Calculated properties

* Ra2BaIrO6 in C2/m, #12: DFT-r2SCAN energy cost of O2 loss 4.14 eV per molecule, first-step weight loss due to O2 release 4.6 %